According to PET-OMat-S (machine-learned potential), Fe2 Ni3 Pt1 (space group P4/mmm, No. 123) has an elastic constant C44 of 106.4 GPa, a Poisson's ratio (Hill average) of 0.320, a longitudinal speed of sound in a polycrystal of 5.174 km/s, a transverse speed of sound in a polycrystal of 2.664 km/s and an elastic Debye temperature of 387.5 K.
According to SevenNet-l3i5 (machine-learned potential), Al1 Fe1 Ga1 (space group P4₂/mmc, No. 131) (remark: not the ground state) has an elastic constant C44 of 58.96 GPa, a Poisson's ratio (Hill average) of 0.284, a longitudinal speed of sound in a polycrystal of 6.035 km/s, a transverse speed of sound in a polycrystal of 3.315 km/s and an elastic Debye temperature of 441.9 K.
According to PET-OMat-S (machine-learned potential), Co3 Ru1 W2 (space group R-3m, No. 166) has an elastic constant C44 of 115.6 GPa, a Poisson's ratio (Hill average) of 0.303, a longitudinal speed of sound in a polycrystal of 5.401 km/s, a transverse speed of sound in a polycrystal of 2.871 km/s and an elastic Debye temperature of 408.6 K.
According to PET-OMat-S (machine-learned potential), Mo3Ru4Ti (space group I4/mmm) has an elastic constant C44 of 68.10 GPa, a Poisson's ratio (Hill average) of 0.399, a longitudinal speed of sound in a polycrystal of 5.513 km/s, a transverse speed of sound in a polycrystal of 2.262 km/s and an elastic Debye temperature of 309.9 K.